Simulation summary

Compound	Case	Method	Remark	Result
gaseous GaCpCl2	-	PBE0-D3(BJ)	-	dipole moment of the molecule, μ 2.84 D; E(HOMO) -7.42 eV; theoretical HOMO–LUMO gap 6.04 eV; vibrational zero-point energy 225.7 kJ/mol; molar entropy under standard conditions of pressure, 298 K 398 J/(mol K); ω of the strongest IR band (harmonic) 792 cm-1
gas-phase reaction SiCl3(dmp) → SiCl3 + dmp	dmp: 3-dimethylaminopropyl	a collision-limit estimate on ωB97M-V//PBE0-D3(BJ)	not checked against measurements	upper-bound log10 k(p→∞) at 200 °C, with k in s⁻¹ -22.5; upper-bound log10 k(p→∞) at 300 °C, with k in s⁻¹ -14.9; upper-bound log10 k(p→∞) at 400 °C, with k in s⁻¹ -9.5